| compound | symmetry | case | method | remark | result | measured |
|---|---|---|---|---|---|---|
| Ta2CuAl5 | P4/mmm | neutral Cu-on-Ta antisite (next to 8 Al and 4 Cu), 32-atom cell | DFT (r2SCAN) | - | electronic DOS in a window of about ±0.4 eV centered on the Fermi energy 0.367 states/eV per atom | - |
| CaMgAl | P-62m | (10-10) facet, 20.3 Å thin film | hybrid DFT (HSE06) | doubtful: it includes the strain energy of another functional's geometry | specific surface energy 0.94 J/m^2 | - |
| Cs2NaAlF6 | Fm-3m | - | hybrid DFT (HSE06) | - | theoretical largest gap near EF 9.199 eV; theoretical E_LUMO − E_HOMO 9.199 eV | - |
| AgCl | P4_2/mnm | (110) facet, 17.5 Å thin film | hybrid DFT (HSE06) | doubtful: the cells may differ in a second way, such as a distortion that only some of them made, so their differences needn't come from the stated change | theoretical band gap Eg 2.85 eV | bulk AgCl (Fm-3m): band gap 3.2 eV (298 K) |
| V5Pd7 | C2/m | (100) facet, 12.2 Å thin film | hybrid DFT (HSE06) | doubtful: the cells may be in different spin or electronic states, so their differences needn't come from the stated change | work function φ 4.35 eV | - |
| Nb4AsP3 | Cm | Sb substituting for As (site 1 of 2), 1 in 4 | DFT (r2SCAN) | - | lattice constant a 15.38 angstrom; unit-cell parameter b 3.398 angstrom; c 12.07 angstrom; average of the 6 shortest interatomic distances from the doping site 2.698 angstrom; relative change in mean atomic volume 1.401 % | - |
| Rb2TaF2Br4 | C2/m | (110) facet, 11.9 Å thin film | DFT (r2SCAN) | - | work function φ 3.66 eV | - |
| Ta3Se12I | P4/mnc | - | PET-OMat-S (machine-learned potential) | - | formation energy per atom -0.55 eV atom⁻¹ | - |
| ZrNb2Mo | P4/mmm | - | MACE-MPA-0 (machine-learned potential) | - | lowest zone-center optical phonon frequency (negative if imaginary) 106.7 cm-1 | - |
| Hf2Zn3Al3 | Pmmm | - | DFT (r2SCAN) | - | lattice constant a 4.019 angstrom; unit-cell parameter b 4.038 angstrom; c 8.001 angstrom | - |
| V2Ni3PtSi6 | Fmm2 | - | DFT (PBEsol) | - | volume 13.9 Å³/atom | - |
| FeCoTe4 | P2/m | two-dimensional (2D) nanosheet, 1L | hybrid DFT (HSE06) | doubtful | DOS spin polarization near EF 15.16 % | - |